Simulation summary

Task: estimate the DFT-r2SCAN result for Zn2CdSnO4 in Imm2, no. 44.
Answer: hole mass (harmonic mean over directions) 0.430 m_e

Q: What does GLLB-SC give for As2O3 in R3m, no. 160?
A: The hole mass (harmonic mean over directions) is 1.501 m_e.

Task: estimate the DFT (LDA) result for C4H6 in C2/m, no. 12 (remark: doubtful).
Answer: hole mass (harmonic mean over directions) 1.296 m_e

Task: estimate the rVV10 result for C7H8Se in P21.
Answer: hole mass (harmonic mean over directions) 2.961 m_e